{"compound": "tetragonal NaTaSO2", "space_group": "P4/mmm, tetragonal", "method": "r2SCAN meta-GGA", "remark": "doubtful: it includes the strain energy of another functional's geometry", "mixing energy relative to NaTaO3 and NaTaS3 in the Pm-3m structure [meV atom⁻¹]": -15.10}